{"compound": "SrGeP2O8", "space_group": "C2/m", "system": "+2.4% biaxial strain in the (001) plane", "method": "SevenNet-l3i5 (machine-learned potential)", "strain energy [meV/atom]": 9.193, "average in-plane stress (tensile positive) [GPa]": 4.702}
{"compound": "TiCo7", "space_group": "No. 187", "system": "(0001) biaxial strain, ε = -0.75%", "method": "MEAM (force field)", "strain energy [meV/atom]": 1.488, "average in-plane stress (tensile positive) [GPa]": -2.830}
{"compound": "Sc5Bi", "space_group": "Cmmm", "method": "PET-MAD-S 1.6 (machine-learned potential)", "average volume per atom [Å^3/atom]": 24.2}
{"compound": "BaRhCoSnSi", "space_group": "Imm2", "method": "SevenNet-0 (machine-learned potential)", "average volume per atom [Å^3/atom]": 22.1}